Relaxed structures from a DFT study of a neutral Ge atom on Al's site in clean AlSb(110)

They can include metastable forms and reference structures, such as a clean host or a free molecule. Learned potentials proposed many of the starting structures, and made any amorphous part.

A slab (Al53GeH12Sb54, net moment 1 μB), relaxed in r2SCAN+rVV10 with the first 24 atoms held:
120
Lattice="13.0637 0 0 0 12.3166 0 0 0 32.5" pbc="T T F"
H 2.177 3.626 6
H 6.532 3.626 6
H 10.886 3.626 6
H 2.177 9.784 6
H 6.532 9.784 6
H 10.886 9.784 6
H 0 0.912 6.114
H 4.355 0.912 6.114
H 8.709 0.912 6.114
H 0 7.071 6.114
H 4.355 7.071 6.114
H 8.709 7.071 6.114
Al 0 0 7.404
Al 4.355 0 7.404
Al 8.709 0 7.404
Sb 2.177 4.619 7.404
Sb 6.532 4.619 7.404
Sb 10.886 4.619 7.404
Al 0 6.158 7.404
Al 4.355 6.158 7.404
Al 8.709 6.158 7.404
Sb 2.177 10.777 7.404
Sb 6.532 10.777 7.404
Sb 10.886 10.777 7.404
Al 2.177 2.993 9.536
Al 6.532 2.993 9.536
Al 10.886 2.994 9.537
Al 2.177 9.152 9.537
Al 6.532 9.152 9.537
Al 10.886 9.152 9.537
Sb 0 1.456 9.615
Sb 4.355 1.456 9.615
Sb 8.709 1.456 9.615
Sb 0 7.615 9.615
Sb 4.355 7.616 9.613
Sb 8.709 7.615 9.615
Sb 2.177 4.529 11.729
Sb 6.532 4.529 11.729
Sb 10.887 4.529 11.731
Sb 2.177 10.687 11.731
Sb 6.532 10.687 11.731
Sb 10.886 10.687 11.731
Al 0 6.067 11.772
Al 4.355 6.067 11.769
Al 8.709 6.067 11.772
Al 0 12.226 11.773
Al 4.355 12.226 11.773
Al 8.71 12.226 11.773
Sb 0 1.454 13.939
Sb 4.355 1.454 13.938
Sb 8.709 1.454 13.938
Al 2.177 2.994 13.917
Al 6.532 2.994 13.917
Al 10.887 2.994 13.92
Sb 0 7.611 13.938
Sb 4.355 7.612 13.933
Sb 8.709 7.611 13.938
Al 2.177 9.151 13.918
Al 6.532 9.151 13.918
Al 10.886 9.15 13.918
Sb 2.177 4.529 16.103
Sb 6.533 4.529 16.103
Sb 10.887 4.527 16.109
Al -0.001 6.069 16.107
Al 4.355 6.069 16.1
Al 8.71 6.069 16.107
Sb 2.177 10.687 16.105
Sb 6.533 10.687 16.105
Sb 10.887 10.687 16.104
Al -0.001 12.226 16.107
Al 4.355 12.226 16.106
Al 8.71 12.226 16.107
Sb -0.001 1.451 18.278
Sb 4.355 1.456 18.273
Sb 8.71 1.451 18.278
Al 2.174 2.992 18.289
Al 6.535 2.992 18.289
Al 10.886 2.995 18.3
Sb 4.355 7.617 18.265
Sb 8.711 7.619 18.273
Sb 13.062 7.619 18.273
Al 2.178 9.156 18.295
Al 6.531 9.156 18.295
Al 10.887 9.162 18.298
Al 4.355 6.043 20.411
Al 8.714 6.076 20.439
Al 13.059 6.076 20.439
Al 4.355 12.236 20.446
Sb 2.169 4.521 20.477
Sb 6.541 4.521 20.477
Sb 10.887 4.517 20.495
Sb 2.183 10.674 20.495
Sb 6.526 10.674 20.495
Sb 10.887 10.682 20.497
Al 0.006 12.231 20.452
Al 8.704 12.231 20.452
Sb 0.01 1.489 22.628
Sb 4.354 1.495 22.619
Sb 8.699 1.488 22.628
Sb 0.001 7.644 22.615
Sb 4.355 7.611 22.566
Sb 8.708 7.644 22.615
Al 10.886 3.027 22.74
Al 2.186 3.058 22.725
Al 6.523 3.058 22.725
Al 2.188 9.185 22.743
Al 6.521 9.185 22.743
Al 10.887 9.194 22.743
Al 0.003 5.61 24.291
Al 8.708 5.61 24.291
Al 0.003 11.754 24.284
Al 4.355 11.765 24.282
Al 8.706 11.754 24.284
Ge 4.355 5.958 24.64
Sb 10.887 4.327 25.085
Sb 2.229 4.39 25.054
Sb 6.481 4.389 25.054
Sb 2.183 10.489 25.084
Sb 6.526 10.489 25.084
Sb 10.886 10.495 25.087

A slab (Al53GeH12Sb54, net moment 1 μB), relaxed in r2SCAN+rVV10 with the first 24 atoms held:
120
Lattice="13.0637 0 0 0 12.3166 0 0 0 32.5" pbc="T T F"
H 2.177 3.626 6
H 6.532 3.626 6
H 10.886 3.626 6
H 2.177 9.784 6
H 6.532 9.784 6
H 10.886 9.784 6
H 0 0.912 6.114
H 4.355 0.912 6.114
H 8.709 0.912 6.114
H 0 7.071 6.114
H 4.355 7.071 6.114
H 8.709 7.071 6.114
Al 0 0 7.404
Al 4.355 0 7.404
Al 8.709 0 7.404
Sb 2.177 4.619 7.404
Sb 6.532 4.619 7.404
Sb 10.886 4.619 7.404
Al 0 6.158 7.404
Al 4.355 6.158 7.404
Al 8.709 6.158 7.404
Sb 2.177 10.777 7.404
Sb 6.532 10.777 7.404
Sb 10.886 10.777 7.404
Al 2.177 2.993 9.537
Al 6.532 2.994 9.537
Al 10.886 2.994 9.537
Al 2.177 9.152 9.537
Al 6.532 9.152 9.537
Al 10.886 9.152 9.537
Sb 0 1.457 9.615
Sb 4.355 1.457 9.614
Sb 8.709 1.457 9.615
Sb 0 7.615 9.614
Sb 4.355 7.615 9.614
Sb 8.709 7.615 9.615
Sb 2.177 4.529 11.73
Sb 6.532 4.529 11.731
Sb 10.887 4.529 11.731
Sb 2.177 10.687 11.732
Sb 6.532 10.687 11.731
Sb 10.886 10.687 11.731
Al 0 6.068 11.772
Al 4.354 6.068 11.772
Al 8.709 6.067 11.772
Al 0 12.225 11.771
Al 4.355 12.225 11.77
Al 8.709 12.226 11.772
Sb 0 1.453 13.935
Sb 4.355 1.453 13.935
Sb 8.709 1.455 13.936
Al 2.177 2.992 13.917
Al 6.531 2.993 13.919
Al 10.887 2.993 13.919
Sb 0 7.612 13.937
Sb 4.354 7.612 13.937
Sb 8.709 7.611 13.937
Al 2.177 9.152 13.921
Al 6.532 9.151 13.919
Al 10.886 9.151 13.919
Sb 2.177 4.528 16.105
Sb 6.53 4.528 16.107
Sb 10.888 4.528 16.106
Al 0 6.069 16.106
Al 4.354 6.069 16.106
Al 8.709 6.065 16.104
Sb 2.177 10.687 16.109
Sb 6.534 10.687 16.105
Sb 10.885 10.688 16.105
Al -0.001 12.225 16.102
Al 4.356 12.226 16.102
Al 8.709 12.23 16.105
Sb 4.358 1.456 18.269
Sb 8.709 1.461 18.272
Sb 13.06 1.456 18.27
Al 2.177 2.988 18.291
Al 6.533 3.002 18.3
Al 10.885 3.002 18.3
Sb 0 7.614 18.272
Sb 4.355 7.614 18.273
Sb 8.71 7.61 18.27
Al 2.177 9.153 18.298
Al 6.535 9.152 18.293
Al 10.884 9.153 18.292
Al 8.709 6.079 20.444
Al 4.359 12.215 20.422
Al 8.709 12.237 20.44
Al 13.06 12.217 20.423
Sb 2.176 4.547 20.465
Sb 6.533 4.524 20.498
Sb 10.886 4.525 20.498
Al 4.368 6.087 20.458
Al 13.05 6.088 20.458
Sb 2.177 10.674 20.497
Sb 6.54 10.673 20.488
Sb 10.879 10.674 20.488
Sb 4.413 1.45 22.602
Sb 8.711 1.494 22.608
Sb 13.007 1.454 22.603
Sb 8.709 7.644 22.621
Sb 4.357 7.651 22.625
Sb 13.062 7.651 22.624
Ge 2.179 2.981 22.699
Al 6.535 9.202 22.746
Al 10.884 9.202 22.746
Al 6.541 3.067 22.759
Al 10.879 3.07 22.761
Al 2.178 9.196 22.752
Al 4.365 5.596 24.272
Al 8.709 5.614 24.306
Al 13.052 5.594 24.269
Al 4.356 11.75 24.299
Al 0.003 11.752 24.299
Al 8.71 11.775 24.281
Sb 2.176 4.326 25.055
Sb 6.535 4.348 25.109
Sb 10.882 4.35 25.111
Sb 2.179 10.493 25.103
Sb 6.542 10.501 25.094
Sb 10.879 10.503 25.093

A slab (Al53GeH12Sb54, net moment 1 μB), relaxed in r2SCAN+rVV10 with the first 24 atoms held:
120
Lattice="13.0637 0 0 0 12.3166 0 0 0 32.5" pbc="T T F"
H 2.177 3.626 6
H 6.532 3.626 6
H 10.886 3.626 6
H 2.177 9.784 6
H 6.532 9.784 6
H 10.886 9.784 6
H 0 0.912 6.114
H 4.355 0.912 6.114
H 8.709 0.912 6.114
H 0 7.071 6.114
H 4.355 7.071 6.114
H 8.709 7.071 6.114
Al 0 0 7.404
Al 4.355 0 7.404
Al 8.709 0 7.404
Sb 2.177 4.619 7.404
Sb 6.532 4.619 7.404
Sb 10.886 4.619 7.404
Al 0 6.158 7.404
Al 4.355 6.158 7.404
Al 8.709 6.158 7.404
Sb 2.177 10.777 7.404
Sb 6.532 10.777 7.404
Sb 10.886 10.777 7.404
Al 2.177 2.994 9.539
Al 6.532 2.994 9.539
Al 10.886 2.993 9.536
Al 2.177 9.152 9.536
Al 6.532 9.152 9.536
Al 10.886 9.152 9.538
Sb 0 1.456 9.615
Sb 4.355 1.457 9.615
Sb 8.709 1.456 9.615
Sb 0 7.616 9.614
Sb 4.355 7.616 9.613
Sb 8.709 7.616 9.614
Sb 2.177 4.529 11.734
Sb 6.532 4.529 11.734
Sb 10.886 4.53 11.728
Sb 2.177 10.687 11.73
Sb 6.532 10.687 11.73
Sb 10.886 10.687 11.732
Al 0 6.069 11.771
Al 4.355 6.067 11.767
Al 8.709 6.069 11.771
Al 0 12.225 11.772
Al 4.355 12.226 11.773
Al 8.709 12.225 11.772
Sb 4.355 1.452 13.94
Sb 8.711 1.455 13.936
Sb 13.062 1.455 13.936
Al 2.177 2.991 13.922
Al 6.532 2.991 13.923
Al 10.886 2.995 13.915
Sb 4.355 7.612 13.932
Sb 8.711 7.612 13.937
Sb 13.062 7.612 13.937
Al 2.175 9.15 13.917
Al 6.534 9.15 13.917
Al 10.886 9.156 13.925
Sb 2.175 4.523 16.114
Sb 6.534 4.523 16.114
Sb 10.886 4.524 16.104
Al 4.354 6.053 16.087
Al 8.711 6.066 16.103
Al 13.061 6.066 16.103
Sb 2.175 10.69 16.099
Sb 6.535 10.69 16.099
Sb 10.886 10.693 16.112
Al 0 12.236 16.11
Al 4.355 12.226 16.109
Al 8.709 12.236 16.11
Sb 4.355 7.653 18.213
Sb 4.355 1.446 18.285
Sb 0.003 1.457 18.286
Sb 8.706 1.457 18.286
Al 2.187 2.994 18.308
Al 6.522 2.994 18.308
Al 10.886 2.993 18.296
Sb 8.712 7.609 18.268
Sb 13.061 7.609 18.268
Al 2.158 9.166 18.291
Al 6.551 9.166 18.291
Al 10.886 9.154 18.298
Ge 4.355 6.076 20.414
Al 8.716 6.076 20.442
Al 13.056 6.076 20.442
Al -0.001 12.217 20.449
Al 8.71 12.217 20.449
Sb 2.166 4.494 20.539
Sb 6.543 4.494 20.54
Sb 10.886 4.499 20.494
Sb 2.18 10.667 20.489
Sb 6.529 10.667 20.489
Sb 10.886 10.663 20.496
Al 4.354 12.225 20.461
Sb 0.011 1.458 22.62
Sb 4.355 1.469 22.639
Sb 8.698 1.458 22.62
Sb 4.355 7.586 22.638
Sb 8.716 7.614 22.62
Sb 13.057 7.614 22.62
Al 10.886 3.003 22.748
Al 2.171 9.157 22.715
Al 6.538 9.157 22.715
Al 10.886 9.176 22.749
Al 2.186 3.034 22.817
Al 6.523 3.034 22.817
Al 4.354 5.462 24.203
Al 0 5.553 24.269
Al 8.709 5.552 24.27
Al 0 11.701 24.253
Al 4.354 11.704 24.257
Al 8.709 11.701 24.253
Sb 2.162 4.333 25.145
Sb 6.547 4.333 25.145
Sb 10.886 4.305 25.086
Sb 2.183 10.438 25.066
Sb 6.526 10.438 25.066
Sb 10.886 10.463 25.1

A slab (Al53GeH12Sb54, net moment 1 μB), relaxed in r2SCAN+rVV10 with the first 24 atoms held:
120
Lattice="13.0637 0 0 0 12.3166 0 0 0 32.5" pbc="T T F"
H 2.177 3.626 6
H 6.532 3.626 6
H 10.886 3.626 6
H 2.177 9.784 6
H 6.532 9.784 6
H 10.886 9.784 6
H 0 0.912 6.114
H 4.355 0.912 6.114
H 8.709 0.912 6.114
H 0 7.071 6.114
H 4.355 7.071 6.114
H 8.709 7.071 6.114
Al 0 0 7.404
Al 4.355 0 7.404
Al 8.709 0 7.404
Sb 2.177 4.619 7.404
Sb 6.532 4.619 7.404
Sb 10.886 4.619 7.404
Al 0 6.158 7.404
Al 4.355 6.158 7.404
Al 8.709 6.158 7.404
Sb 2.177 10.777 7.404
Sb 6.532 10.777 7.404
Sb 10.886 10.777 7.404
Al 2.177 2.993 9.535
Al 6.532 2.994 9.537
Al 10.887 2.994 9.537
Al 2.177 9.152 9.537
Al 6.532 9.152 9.538
Al 10.886 9.152 9.538
Sb 0 1.457 9.614
Sb 4.355 1.457 9.614
Sb 8.709 1.458 9.613
Sb 0 7.615 9.616
Sb 4.355 7.615 9.616
Sb 8.709 7.615 9.615
Sb 2.177 4.53 11.729
Sb 6.532 4.529 11.731
Sb 10.887 4.529 11.731
Sb 2.177 10.687 11.732
Sb 6.534 10.688 11.731
Sb 10.885 10.688 11.731
Al 0 6.068 11.774
Al 4.355 6.068 11.774
Al 8.709 6.067 11.773
Al -0.001 12.224 11.77
Al 4.356 12.224 11.77
Al 8.709 12.229 11.77
Sb 4.358 1.454 13.935
Sb 8.709 1.455 13.938
Sb 13.061 1.454 13.935
Al 2.177 2.983 13.909
Al 6.534 2.995 13.919
Al 10.885 2.996 13.92
Sb 4.357 7.614 13.939
Sb 8.709 7.611 13.939
Sb 13.062 7.614 13.939
Al 2.177 9.15 13.92
Al 6.535 9.155 13.921
Al 10.883 9.155 13.921
Sb 6.535 4.531 16.106
Sb 10.884 4.531 16.107
Sb 2.178 4.558 16.064
Al 4.368 6.078 16.113
Al 8.709 6.075 16.112
Al 13.051 6.078 16.114
Sb 2.177 10.682 16.108
Sb 6.534 10.688 16.111
Sb 10.884 10.688 16.11
Al 0.004 12.22 16.096
Al 4.351 12.22 16.096
Al 8.709 12.233 16.109
Sb 4.388 1.427 18.278
Sb 13.031 1.427 18.278
Sb 8.709 1.462 18.276
Ge 2.177 3.008 18.31
Al 6.536 3.014 18.303
Al 10.882 3.013 18.303
Sb 4.357 7.618 18.281
Sb 8.709 7.619 18.281
Sb 13.062 7.618 18.281
Al 2.177 9.156 18.305
Al 6.533 9.163 18.308
Al 10.886 9.163 18.308
Al 8.71 12.238 20.448
Sb 6.534 4.521 20.503
Sb 10.885 4.521 20.503
Al 4.369 6.085 20.454
Al 8.71 6.078 20.452
Al 13.049 6.084 20.454
Sb 2.178 10.673 20.503
Sb 6.536 10.681 20.506
Sb 10.883 10.681 20.505
Al 0.004 12.225 20.462
Al 4.351 12.224 20.463
Sb 2.178 4.558 20.561
Sb 4.356 1.481 22.627
Sb 8.709 1.483 22.619
Sb 13.062 1.481 22.627
Sb 8.71 7.643 22.625
Sb 4.362 7.651 22.624
Sb 13.056 7.651 22.624
Al 2.177 3.026 22.781
Al 6.533 3.034 22.753
Al 10.885 3.034 22.753
Al 2.177 9.194 22.756
Al 6.541 9.208 22.765
Al 10.878 9.208 22.765
Al 0.004 5.598 24.279
Al 4.353 5.598 24.279
Al 8.71 5.591 24.28
Al 4.359 11.752 24.293
Al 8.709 11.761 24.294
Al 13.06 11.752 24.293
Sb 2.178 4.345 25.113
Sb 6.529 4.339 25.092
Sb 10.891 4.339 25.093
Sb 2.177 10.498 25.097
Sb 6.536 10.503 25.11
Sb 10.882 10.503 25.11

A slab (Al53GeH12Sb54, net moment 1 μB), relaxed in r2SCAN+rVV10 with the first 24 atoms held:
120
Lattice="13.0637 0 0 0 12.3166 0 0 0 32.5" pbc="T T F"
H 2.177 3.626 6
H 6.532 3.626 6
H 10.886 3.626 6
H 2.177 9.784 6
H 6.532 9.784 6
H 10.886 9.784 6
H 0 0.912 6.114
H 4.355 0.912 6.114
H 8.709 0.912 6.114
H 0 7.071 6.114
H 4.355 7.071 6.114
H 8.709 7.071 6.114
Al 0 0 7.404
Al 4.355 0 7.404
Al 8.709 0 7.404
Sb 2.177 4.619 7.404
Sb 6.532 4.619 7.404
Sb 10.886 4.619 7.404
Al 0 6.158 7.404
Al 4.355 6.158 7.404
Al 8.709 6.158 7.404
Sb 2.177 10.777 7.404
Sb 6.532 10.777 7.404
Sb 10.886 10.777 7.404
Al 2.177 2.988 9.528
Al 6.533 2.995 9.538
Al 10.885 2.995 9.538
Al 2.177 9.149 9.537
Al 6.537 9.153 9.537
Al 10.882 9.153 9.537
Sb 4.356 1.457 9.616
Sb 8.709 1.456 9.617
Sb 13.062 1.457 9.616
Sb 4.358 7.618 9.613
Sb 8.709 7.611 9.616
Sb 13.06 7.618 9.613
Sb 6.533 4.529 11.734
Sb 10.885 4.529 11.734
Sb 2.177 4.568 11.681
Sb 2.177 10.682 11.734
Sb 6.535 10.686 11.734
Sb 10.883 10.685 11.734
Al 4.366 6.078 11.775
Al 8.709 6.07 11.778
Al 13.052 6.078 11.775
Al 0.001 12.218 11.766
Al 4.353 12.218 11.766
Al 8.709 12.23 11.778
Sb 4.395 1.416 13.948
Sb 13.023 1.416 13.948
Sb 8.709 1.458 13.945
Ge 2.177 3.001 13.93
Al 6.535 3.003 13.928
Al 10.883 3.004 13.928
Sb -0.001 7.614 13.945
Sb 4.356 7.614 13.945
Sb 8.709 7.613 13.945
Al 2.177 9.151 13.926
Al 6.533 9.156 13.928
Al 10.885 9.156 13.928
Sb 6.533 4.53 16.118
Sb 10.886 4.53 16.118
Al 4.366 6.079 16.12
Al 8.709 6.072 16.118
Al 13.053 6.079 16.12
Sb 2.177 10.681 16.117
Sb 6.536 10.684 16.119
Sb 10.882 10.684 16.119
Al 0.001 12.217 16.131
Al 4.354 12.217 16.131
Al 8.709 12.23 16.116
Sb 2.177 4.565 16.177
Sb 4.356 1.456 18.288
Sb 8.709 1.457 18.285
Sb 13.062 1.456 18.288
Al 2.177 2.99 18.329
Al 6.532 2.998 18.31
Al 10.886 2.998 18.31
Sb 4.359 7.619 18.289
Sb 8.709 7.61 18.29
Sb 13.059 7.619 18.289
Al 2.177 9.153 18.311
Al 6.538 9.158 18.315
Al 10.88 9.158 18.315
Sb 2.177 4.517 20.518
Sb 6.53 4.517 20.507
Sb 10.888 4.517 20.507
Al 0 6.071 20.453
Al 4.354 6.071 20.453
Al 8.709 6.066 20.456
Sb 2.177 10.678 20.505
Sb 6.534 10.681 20.509
Sb 10.884 10.681 20.508
Al 0 12.231 20.458
Al 4.355 12.23 20.458
Al 8.709 12.236 20.458
Sb 0.001 1.482 22.632
Sb 4.353 1.482 22.632
Sb 8.709 1.488 22.63
Sb -0.001 7.641 22.625
Sb 4.356 7.641 22.625
Sb 8.709 7.639 22.626
Al 2.177 3.036 22.77
Al 6.529 3.036 22.758
Al 10.889 3.036 22.758
Al 2.177 9.191 22.753
Al 6.533 9.192 22.754
Al 10.885 9.192 22.754
Al 0.002 5.605 24.3
Al 4.353 5.605 24.3
Al 8.709 5.602 24.297
Al -0.001 11.757 24.299
Al 4.355 11.757 24.298
Al 8.709 11.761 24.297
Sb 2.177 4.342 25.112
Sb 6.53 4.342 25.101
Sb 10.888 4.342 25.1
Sb 2.177 10.491 25.098
Sb 6.534 10.494 25.099
Sb 10.885 10.494 25.099
